Computed values

Within PET-OMat-S (machine-learned potential), TiCrN2 (P3m1) (uniaxially strained by -1.5% along [0001]) is found to have a total energy per atom referenced to zero strain of 0.010 meV atom⁻¹ and a uniaxial stress (+ tensile, − compressive) of 0.115 GPa. Within DFT (PBEsol), ordered Sc0.5Al0.5N (P4/mmm) (+2.4% biaxial (100) strain at constant perpendicular cell length) is found to have a total energy per atom referenced to zero strain of 19.17 meV atom⁻¹ and a mean in-plane stress (negative in compression) of 12.47 GPa. yavapaiite-type BaSnP2O8 (uniaxially strained by -4.5% along [010]) was studied in vdW-DF-C09, where its total energy per atom referenced to zero strain equals 14.87 meV atom⁻¹ and its uniaxial stress (+ tensile, − compressive) equals -7.680 GPa. Ni4AgCuSn2 (R-3m) (uniaxially strained by +2.25% along [0001]) was studied in PET-OMat-S (machine-learned potential), where its total energy per atom referenced to zero strain equals 3.525 meV atom⁻¹ and its uniaxial stress (+ tensile, − compressive) equals 3.390 GPa. CuC5N3H4S (P21) (-0.5% (001) biaxial strain) was studied in PBE+D3(BJ), where its total energy per atom referenced to zero strain equals 0.095 meV atom⁻¹ and its mean in-plane stress (negative in compression) equals -0.161 GPa. NiCu3 (Cmmm) (+2.4% biaxial strain in the (100) plane) was studied in PET-OMat-S (machine-learned potential), where its total energy per atom referenced to zero strain equals 11.08 meV atom⁻¹ and its mean in-plane stress (negative in compression) equals 6.289 GPa. Within MACE-MPA-0 (machine-learned potential), Ti2PtNiSi2 (P21/m) (+1.12% [100]/[010] shear strain) is found to have a total energy per atom referenced to zero strain of 0.700 meV atom⁻¹ and a shear stress of 1.414 GPa. Ga3PAs2 (Imm2) (+1.12% [010]/[100] shear strain) was studied in DFT (PBEsol), where its total energy per atom referenced to zero strain equals 0.271 meV atom⁻¹ and its shear stress equals 0.362 GPa.